Computed values

When the etch step (*O)3Si(OH) + HF(g) → (*O)3SiF + H2O(g) (HF replacing OH) on amorphous SiO2 with a surface OH concentration of 4.1 × 10¹⁴ cm⁻² (initial Si site coordination: 4 O at 1.60/1.63/1.64/1.64 Å, A_cell = 1.45 nm²) is calculated with ωB97M-V//r2SCAN+rVV10 (remark: r2SCAN+rVV10 missed its lab check on barriers; one patch of a glass that a learned potential made; one site of one small amorphous model; the surface is metastable, as it has a lower form), the E_a from the adsorbed state is 1.38 eV. We ran r2SCAN+rVV10 on the band of the Si-N stretch of N bonded to two C, Hf and Si (mixed with the symmetric Si-C stretch of CH3 bonded to Si; symmetric N-C stretch of CH3 bonded to N; one mode per cell) at the reacting site after the step SiMe2(NMe2)2 → SiMe2(NMe2)* + NMe2* on bare m-HfO2(-111) (1.3 nm² surface cell) (remark: such values missed their lab check in r2SCAN+rVV10; the product may have lower forms) and found that its vibrational frequency in the harmonic approximation is 603 1/cm and its ν̃_harm with H replaced by ²H is 540 1/cm. We ran r2SCAN on HSE06 geometries on the Ge_Si–Mg_Si pair in beta-Si3N4 (Q = -1, S = 1/2, point group ~Cs) and found that its net unpaired spin on all germanium atoms combined is 0.00 electrons, its net unpaired spin on all magnesium atoms combined is 0.00 electrons, its net unpaired spin on all nitrogen atoms combined is 1.01 electrons and its net unpaired spin on all silicon atoms combined is 0.00 electrons. We ran r2SCAN meta-GGA on Ag_Zn in ZnSe (total magnetization (μB): 1 for q = 0, 0 for q = -1) (remark: such energies were too low in their lab check) and found that its vertical photoluminescence energy for electron capture at charge 0 is 1.48 eV, its vertical defect-to-conduction-band transition energy, initial charge -1 is 1.69 eV, its vertical photoluminescence energy for hole capture at charge -1 is 0.18 eV and its vertical photoionisation energy for hole release from charge state 0 is 0.40 eV. We ran optB86b-vdW on a bilayer of H-MoSTe (Te-Mo-S from the bottom) on H-MoSTe (S-Mo-Te from the bottom) in AbA AcA stacking (site order: bottom to top, uppercase = anion) (remark: not checked against measurements; sensitive to the choice of valence shells) and found that its relative energy with respect to AbA BaB stacking is 84.19 meV per unit cell and its interlayer distance between facing atomic planes is 4.143 Å. When N(CH3)2 adlayer on the Al/Ru-terminated RuAl(110) surface (supercell area of 1.01 nm²) is calculated with r2SCAN+rVV10//rev-vdW-DF2 (remark: not checked against measurements; the slab's lower magnetic state isn't used), the E_f/adsorbate (mean) at 1.0 per nm², gas references CH4, NH3 and H2 is 1.42 eV, the E_f/adsorbate (mean) at 2.0 per nm², gas references CH4, NH3 and H2 is 1.45 eV, the E_f/adsorbate (mean) at 3.0 per nm², gas references CH4, NH3 and H2 is 1.45 eV, the E_f/adsorbate (mean) at 3.9 per nm², gas references CH4, NH3 and H2 is 1.44 eV, the E_f/adsorbate (mean) at 4.9 per nm², gas references CH4, NH3 and H2 is 1.58 eV and the E_f/adsorbate (mean) at 5.9 per nm², gas references CH4, NH3 and H2 is 1.89 eV. When Ru_In in bixbyite In2O3 (Ia-3, cubic) (In site of S6 symmetry, q = +2, 3 unpaired e⁻, no free-carrier scattering, n_d = 1×10²⁰ cm⁻³) is calculated with r2SCAN + T-matrix and Boltzmann transport (remark: this method missed its lab check on dopants that give free carriers; leaves out scattering by the defect's spin or reorientation; the change in the bonds probably reaches beyond the atoms calculated), the lattice thermal conductivity at 300 K with defect scattering from the mass difference only is 13.4 W m-1 K-1. When W on Hf's site next to a vacancy of O in HfZrO4 (Pc) (polar orthorhombic phase, Hf and Zr in alternate (001) planes, charge 0, spin 1, on the O site with 2 Hf and 2 Zr at a mean 2.19 Å, about C1 symmetry, nucleus: Zr with 7 O at 2.04 to 2.29 Å, 3.46 Å from the atom with the most spin) is calculated with DD-PBE0 on HSE06 geometries, the net spin within the atom's Voronoi cell is 0.005 electrons. We ran binary-encounter-Bethe (BEB) theory on Hartree-Fock orbitals with an ωB97M-V threshold on gaseous BMe(NH3) (name: ammine(methyl)boron) (remark: this method missed its lab check) and found that its peak total electron-impact ionisation cross-section is 9.34 Å². When an O atom (neighbours Ga at 1.84 Å (which has 4 O), Zn at 1.88 Å (4 O), Zn at 1.90 Å (4 O)) in amorphous GaZnO_x (Ga/Zn = 1/2) (pristine, quenched model 5) is calculated with LAK ΔSCF on r2SCAN geometries (remark: not checked against measurements; a learned potential made the glass), the ΔE_B(O 1s) with respect to the pristine-film O average is 0.03 eV. We ran LAK on r2SCAN geometries on an O atom (bonded to 1 In and 2 Ga; 3.04 Å from the defect) at an O vacancy holding two H (charge 0; as two H on metals; the missing O was bonded to 1 In and 2 Ga; nearest metals Ga at 2.0 Å, Ga at 2.2 Å, In at 2.7 Å, In at 3.4 Å and In at 3.6 Å) in non-crystalline In–Ga–Zn oxide with [In]:[Ga]:[Zn] = 3:1:1 (remark: such values missed their lab check; a learned potential made the glass) and found that its ¹⁷O NMR quadrupolar coupling parameter C_Q is 5.20 MHz. When the ligand transfer F* + Sn(CH3)4 → CH3* + SnF(CH3)3, which hands CH3 to a top Zn atom (originally bonded to 4 F and 1 O) on fluorinated wurtzite ZnO(10-10) with 11.9 F/nm² (1.34 nm² supercell) is calculated with RPBE//r2SCAN+rVV10 (remark: r2SCAN+rVV10 missed its lab check on barriers; a more strongly bound state lies off this path; the surface is metastable, as it has a lower form), the effective barrier including desorption, defined as the largest rise from any state to a later state is 1.68 eV. We ran rev-vdW-DF2 on AlH3(N(CH3)3) adsorbed on Al/Ni-terminated NiAl(110) precovered with 0.6 iPr-amd per nm² (1.64 nm² cell, iPr-amd: N,N'-diisopropylacetamidinate) (remark: this method missed its lab check on clean surfaces; the clean surface's cell may differ in width) and found that its E_ads − E_ads(clean surface), positive if weaker is 0.04 eV. We ran PBEsol (partly with r2SCAN force constants) + T-matrix and Boltzmann transport on Ru_Ga in GaP (+1 charge state, 1 × 10²⁰ defects per cm³, at 300 K within the relaxation time approximation, excluding scattering by free carriers) (remark: the same calculation in r2SCAN missed its lab check on dopants that give free carriers; the defect's scattering is probably a little low; from a small supercell, whose images affect the defect strongly) and found that its frequency up to which the spectral thermal conductivity integrates to 50% of κ_lat is 1.8 THz and its MFP below which phonons contribute 50% of the lattice thermal conductivity is 680 nm. When one Ti adatom on the Au(111) surface biaxially compressed by 3% is calculated with transition-state theory on RPBE with r2SCAN+rVV10's prefactor (remark: not checked against measurements; the search for paths was incomplete; a lower site may have been missed; the adatom is metastable, as it's lower once it enters or rearranges the surface; only a scale, as the barrier is under 3 kT), the hopping rate per path in the easiest direction at 25 °C is 1.4e+11 s⁻¹, the hopping rate per path in the easiest direction at 100 °C is 2.5e+11 s⁻¹, the hopping rate per path in the easiest direction at 250 °C is 5e+11 s⁻¹ and the hopping rate per path in the easiest direction at 400 °C is 7.3e+11 s⁻¹. When the reaction Zr(PEt3)* + PEt3(g) → Zr(PEt3)2* at the added Zr atom (originally bonded to 6 F) on β-ZrF4(100) plus one ZrF4 formula unit (1.54 nm² supercell) is calculated with RPBE//r2SCAN+rVV10 (remark: not checked against measurements; a state may be metastable; crowded by its periodic images), the ΔE_uptake of the ligand is -0.43 eV. We ran r2SCAN meta-GGA on (111) cleavage through a layer of substitutional Al on Ir sites in Ir (Fm-3m, cubic) (Al areal density 3.91 nm⁻², i.e. 1 per 4 in-plane primitive cells, uncharged cell, interlayer spacing 2.22 Å at the cut) (remark: not checked against measurements) and found that its Griffith work of fracture after relaxation (both fracture surfaces together) is 5.01 J/m². We ran r2SCAN on r2SCAN+rVV10 geometries on an N atom (bonded to 2 C and Si, and to Ti of the surface) of intact adsorbed SiH3(NMe2) on bare TiN(100) (coverage 0.86 per nm²) and found that its N Bader charge (ground state) is -1.50 e. We ran HSE06 hybrid DFT on a Si vacancy near the interface of pseudomorphic Si0.5Ge0.5 on Si(001) (2.0 Å into the Si from interface 1, at a site bonded to 4 Si) (remark: one site in one model) and found that its R_min(Si-Si) across the vacancy (charge +1) is 2.98 Å and its max. Hirshfeld spin per atom (Si, q = +1) is 0.41 Bohr magnetons. When gaseous Htriaz (name: 1,3-diisopropyltriazene) is calculated with binary-encounter-Bethe (BEB) theory on G0W0 levels//ωB97X-D3(BJ) (remark: this method missed its lab check), the peak total electron-impact ionisation cross-section is 24.0 Å². We ran rev-vdW-DF2 on the band of the C-H stretch of CH2 bonded to C and two Rh (the lower in wavenumber of 2 such; one mode per cell) at the reacting site before the step Et* + H* → C2H6 (earlier: C2H6 dissociates at a bond to H) on bare Rh(111) surface (1.0 nm² surface cell) and found that its ⟨d⟩ of the stretching bonds is 1.167 Å. When a freestanding 0.45-nm-thick (100)-oriented thin film of HfN (Fm-3m, cubic) (at 300 K, for charge transport in the [001] direction in a slab of 2 atomic planes) is calculated with PBEsol + non-self-consistent spin-orbit coupling on rescaled r2SCAN geometries (remark: not checked against measurements), the ballistic conductance per width G/W at -0.2 eV relative to the Fermi level is 6.74 G₀/nm, the ballistic conductance per width G/W at -0.1 eV relative to the Fermi level is 7.18 G₀/nm, the ballistic conductance per width G/W at +0.1 eV relative to the Fermi level is 7.09 G₀/nm and the ballistic conductance per width G/W at +0.2 eV relative to the Fermi level is 6.89 G₀/nm. We ran HSE06 on r2SCAN geometries on an O atom (bonded to 1 In, 1 Ga and 1 Zn at 1.86 to 2.17 Å) in non-crystalline In–Ga–Zn oxide with [In]:[Ga]:[Zn] = 2:1:2 (pristine, quenched model 5) (remark: such values missed their lab check; a learned potential made the glass) and found that its ¹⁷O NMR quadrupolar coupling parameter C_Q is 4.66 MHz. When the reaction Si2Cl6* → 2 SiCl3* on Si-terminated NiSi2(111) precovered with 15.6 Ni per nm² (supercell area of 1.15 nm²) is calculated with harmonic transition-state theory on optB88-vdW//rev-vdW-DF2 (remark: the same calculation in rev-vdW-DF2 missed its lab check on clean surfaces' barriers; only an estimate, as no saddle converged; further bonds break past the saddle), the lg(k_fwd/s⁻¹) at 200 °C is 9.6, the lg(k_fwd/s⁻¹) at 300 °C is 10.1, the lg(k_fwd/s⁻¹) at 400 °C is 10.4, the common logarithm of the rate constant of the back reaction in s⁻¹ per site, at 300 °C and unit coverages is -10.2 and the log10 of the reactive sticking coefficient at 300 °C is 0.0.